Computed values

[MACE-MPA-0+D3(BJ) (machine-learned potential)] HfZrTi2S8 (Pm): bulk modulus = 81 GPa
[GGA-PBE] Nb1 Pd1 Se6 Ta1, nanosheet: work function = 5.14 eV
[GGA-PBEsol] delta-WN (P-6m2), -0.5% biaxial strain in the (11-20) plane: lattice constant a = 2.839 Å, lattice constant c = 2.864 Å, density = 16.36 g/cm³, mean distance to the nearest neighbour = 2.176 Å, shortest distance from W to its first shell of neighbours = 2.176 Å, longest distance from W to its first shell of neighbours = 2.181 Å; vs measured: unstrained WN (hexagonal, P-6m2): density = 15940 kg/m³; unstrained WN (simple hexagonal, P-6m2): a = 2.893, c = 2.826 Å (298 K)
[GGA-PBE] wurtzite CdTe (P63mc), -1.5% uniaxial strain along [0001]: lattice constant a = 4.695 Å, lattice constant c = 7.551 Å, density = 5.529 g/cm³, mean distance to the nearest neighbour = 2.856 Å, shortest distance from Te to its first shell of neighbours = 2.856 Å, longest distance from Te to its first shell of neighbours = 2.862 Å; vs measured: unstrained CdTe (wurtzite, P63mc): a = 4.57, c = 7.47 Å (298 K), density = 5.9 g/cm³ (300 K)